RPBE predicts that Nb diffusion along the Σ17 (530)[001] symmetric tilt grain boundary in bcc Mo (remark: the same calculation in r2SCAN missed its lab check) has an E<sub>m</sub> of the substitutional Nb–Mo vacancy pair along [001] of 1.90 eV, an E<sub>m</sub> of the substitutional Nb–Mo vacancy pair along [3-50] of 1.90 eV and a Nb interstitial(cy) migration barrier along [001] of 1.40 eV.